First-principles data

Compound, Symmetry, System, Functional, Remark, Result
Ba2DySbO6, Fm-3m, "Ba vacancy, in the growth that favours it most", r2SCAN with HSE06 band edges, further charges may be stable, formation energy in the +2 charge state with the Fermi level at the valence band maximum 4.56 eV; formation energy in the -1 charge state with the Fermi level at the valence band maximum 4.70 eV; formation energy in the -2 charge state with the Fermi level at the valence band maximum 5.50 eV
MgPt5P, "P4/mmm, tetragonal", "neutral V(Mg) defect, Mg-rich growth conditions", r2SCAN, -, defect formation energy without geometry optimisation 4.00 eV; change in net magnetic moment 0.0 μ_B
(11-20) ordered GeTe0.25Se0.75 surface, "R3m, rhombohedral", "terminated by a half-occupied layer of Ge2Se2, with Ge2TeSe beneath", r2SCAN+rVV10, -, directionally averaged tensile surface stress 0.3 N/m
Na2Se3, "Pnma, orthorhombic", "I(Se) defect, crystallographic site 4c, frac. coords. [0.02, 0.25, 0.65]", HSE06, further charges may be stable, charge-state transition level (+1/−1) referenced to the VBM 0.57 eV; charge-state transition level (+1/−1) under the CBM 0.83 eV
BaAgSeF, "P4/nmm, tetragonal", "Ag(Ba) defect, at the defect's most favorable μ limit", r2SCAN with HSE06 band edges, -, formation energy in the 0 charge state with the Fermi level at the valence band maximum 1.77 eV; formation energy in the -1 charge state with the Fermi level at the valence band maximum 1.84 eV; formation energy in the -2 charge state with the Fermi level at the valence band maximum 4.61 eV
NiSi2, "Fm-3m, cubic", germanium dissolved at low concentration, r2SCAN, it replaces Si, solution energy at the solubility limit 0.44 eV; solute misfit volume 3.5 Å³ per solute atom
La2AuP2O, "C2/m, monoclinic", "neutral V(O) defect, O-rich growth conditions", r2SCAN, -, ΔE_f 6.19 eV
Bi2Ti2O7, "C2/m, monoclinic", O(i) defect, r2SCAN with HSE06 band edges, further charges may be stable, "ZPL position for electron capture by a center of charge -1 3.05 eV; relaxation energy for electron capture in charge state -1 1.23 eV; avg. phonon energy (e⁻ capture at q = -1) 59 meV; lower-bound estimate of the Huang–Rhys parameter S for electron trapping in charge state -1 20.8; classical NMP barrier (e⁻ capture, initial charge state -1) 0.67 eV; luminescence band maximum for radiative capture of an electron by the defect with charge -1 1.81 eV"
Mg3P2, "Ia-3, cubic", "P(i) defect, at the defect's most favorable μ limit", r2SCAN with HSE06 band edges, further charges may be stable, formation energy in the +3 charge state with the Fermi level at the valence band maximum -0.49 eV; formation energy in the +2 charge state with the Fermi level at the valence band maximum 0.39 eV; formation energy in the +1 charge state with the Fermi level at the valence band maximum 1.10 eV; formation energy in the 0 charge state with the Fermi level at the valence band maximum 1.71 eV; formation energy in the -1 charge state with the Fermi level at the valence band maximum 3.25 eV
wurtzite AlN, "P63mc, hexagonal", Ga(Al)–Si(Al) complex, r2SCAN, -, association energy for (Ga(Al)–Si(Al)) (q = +1) formed from Ga(Al) (q = 0) + Si(Al) (q = +1) (energy released on pairing) 0.03 eV; association energy for (Ga(Al)–Si(Al)) (q = -1) formed from Ga(Al) (q = 0) + Si(Al) (q = -1) (energy released on pairing) 0.28 eV
CoSc7Cl12, R-3, -, r2SCAN, -, atomic volume 23.4 Å³/atom
ordered In0.125Al0.875N, "Cm, monoclinic", Ni(In) defect, HSE06, -, charge-state transition level (+1/0) referenced to the VBM 0.16 eV; charge-state transition level (+1/0) under the CBM 4.39 eV; charge-state transition level (0/−1) referenced to the VBM 2.27 eV; charge-state transition level (0/−1) under the CBM 2.28 eV
sapphire (Al2O3), -, Ga(Al)–V(O) complex, HSE06, -, magnetic moment (q = +2) 0 μ_B; magnetic moment (q = 0) 0 μ_B; magnetic moment (q = -1) 1 μ_B; magnetic moment (q = -2) 0 μ_B
calcite-type ZnCO3, -, O(i) defect, r2SCAN with HSE06 band edges, -, "ZPL position for electron capture by a center of charge -1 2.99 eV; relaxation energy for electron capture in charge state -1 2.20 eV; avg. phonon energy (e⁻ capture at q = -1) 90 meV; classical NMP barrier (e⁻ capture, initial charge state -1) 0.07 eV"
InGaZnO4, "P2/m, monoclinic", "N(O)–W(In) complex, atomically ordered alloy", r2SCAN, N_O–W_In(+7) has rearranged away from the named sites; N_O–W_In(+7) may not be converged; N_O–W_In(+5) is lower with its parts further apart; the host may rearrange around N_O–W_In(+5); N_O–W_In(+5) may not be converged, charge-state transition level (+7/+5) referenced to the VBM -0.75 eV
W2O3(PO4)2, Pnma, interstitial Cu, HSE06, further charges may be stable, charge-state transition level (+2/+1) referenced to the VBM 2.22 eV; charge-state transition level (+2/+1) under the CBM 1.74 eV